Simulation summary

DFT (PBEsol) run on Ni substituting for Si at the tetragonal WSi2(110)/Ti-terminated TiN(111) coincidence interface, solute coverage 1 atom per 0.71 nm², 4:9 coincidence cell, 0.2° rotation, TiN strained 1.2% and 0.4% (remark: the same calculation in r2SCAN missed its lab check; an idealized interface, with no sites tried inside the TiN; the conductor would break within itself first) finished: Rice-Wang strengthening energy per solute atom (positive = strengthening, negative = embrittling), solute remaining on the WSi2 surface = -0.66 eV
ωB97M(2) with measured sublimation enthalpies and rev-vdW-DF2's formation energy of the solid run on the reaction Cu(hfac)(cod)(g) + 11/6 [AlH(CH3)2]3(g) → CuAl2(s) + AlH2(hfac)(g) + 5/2 Al(CH3)3(g) + cod(g) + 7/2 CH4(g), cod: 1,5-cyclooctadiene, hfac: hexafluoroacetylacetonate (remark: the same calculation in ωB97M-V missed its lab check) finished: reaction enthalpy ΔH at T = 298 K = -0.95 eV
RPBE//rev-vdW-DF2 run on the reaction RuCl2* → RuCl* + Cl* on Al/Ru-terminated RuAl(110) (remark: the barrier may be too low, as DFT didn't follow the whole path) finished: energy barrier for the surface reaction from the adsorbed initial state = 0.39 eV
RPBE//rev-vdW-DF2 run on SiH3CH3 adsorbed on Si-terminated PtSi(011) (axes b < a < c) precovered with 5.1 F per nm², 1.58 nm² cell (remark: the same calculation in rev-vdW-DF2 missed its lab check on clean surfaces; it may split as it lands) finished: E_ads (negative if bound) = 0.31 eV
harmonic transition-state theory on r2SCAN+rVV10//rev-vdW-DF2 run on the reaction HCOOH* → COOH* + H* on Ir(211) precovered with 9.1 CO per nm², 1.09 nm² cell (remark: the same calculation in rev-vdW-DF2 missed its lab check on clean surfaces' barriers; any barrier to entering the layer is left out) finished: log10 of the reactive sticking coefficient at 300 °C, neglecting site blocking by the layer = -3.2
r2SCAN meta-GGA run on Cl diffusion along the coincidence interface of Mo(110) with bcc Ta(110), 9:8 surface cells in registry, relative rotation 19.5°, tantalum strained by 1.1% and 1.1% (remark: this method missed its lab check; an idealized interface; metastable, as the host can rebuild around the defect; an atom of the conductor has entered the other material) finished: energy of the Cl–vacancy pair on the Mo lattice sites above the Cl ground-state configuration there = 0.76 eV
r2SCAN+rVV10 run on free-standing ZrO2 slab (parent phase: monoclinic P21/c, orientation: (-111), cation layers: 6), 2 H2O adsorbed per face, 2 Gd for Zr and 1 O vacancy per 44 Å² cell, dopants in the outermost cation layer (remark: not checked against measurements) finished: average effective coordination number of Gd = 6.0, average Gd bond length = 2.293 Å, mean QTAIM charge of Gd = 2.12 e, closest Gd···Gd contact distance = 3.63 Å, minimum distance between Gd and the oxygen vacancy = 3.80 Å, mean Δ(bond vector) far from dopants = 0.01 Å
RPBE//rev-vdW-DF2 run on HCOOH(a) → HCO(a) + OH(a) on chlorine-precovered molybdenum (321) at 7.2 Cl nm⁻², supercell area of 1.11 nm² (remark: not checked against measurements; the layer rearranges into a higher form than its reference, and a lower one may exist) finished: reaction energy E_rxn, non-interacting separate adsorbates = -1.61 eV
ωB97M-V//r2SCAN+rVV10 run on hydroxylated anatase TiO2(001), with 4.7 terminal OH per nm², reaction O-H* + O-Ti(OtBu)3* → (O)2Ti(OtBu)2* + tBuOH (later ligand exchange; following O-H* + Ti(OtBu)4 → O-Ti(OtBu)3* + tBuOH; the grafted Ti is bonded to one O and one OH of the surface), 1.28 nm² cell (remark: r2SCAN+rVV10 missed its lab check on barriers; the path ends above the lowest product, and the step's own rise may be far lower) finished: max(Ej − Ei) over all states i and later states j of the reaction path, including the desorbed state = 1.53 eV
PBEsol on rescaled r2SCAN geometries run on Cu in Fm-3m, Ta-Ta pair (Ta on Cu's site), 108-site supercell, pair separation 4.42 Å, lattice-site separation 4.37 Å, 2 common host neighbors (remark: the same calculation in r2SCAN missed its lab check on indium's pairs in Cu and Ag; the interaction reaches far, so further shells and periodic images may matter) finished: pair binding energy (positive when binding is favorable) = 0.176 eV
rev-vdW-DF2 run on the reaction Ti(N(CH3)2)2Cl2* → Ti(N(CH3)2)Cl2* + N(CH3)2* on Si-terminated C54-TiSi2(111) precovered with 3.7 N(CH3)2 per nm², 1.36 nm² cell (remark: this method missed its lab check on clean surfaces' barriers; the barrier may be too high, as the path starts above the reactants' lowest state; the layer rearranges into a higher form than its reference, and a lower one may exist; it binds differently on the clean surface) finished: change in transition-state energy from the clean surface, with both energies relative to the gas = 3.42 eV
HISS run on substitutional C on an O site near the amorphous HfO2/amorphous InGaZn4O7 interface, 6.2 Å from interface 1 on the amorphous InGaZn4O7 side (remark: one site in one model; a metastable level in HSE06; includes a wider rearrangement of the stack; an unsure charge correction; the same calculation in HSE06 missed its lab check) finished: +5/+4 trap level above the valence band edge of amorphous InGaZn4O7 = 1.50 eV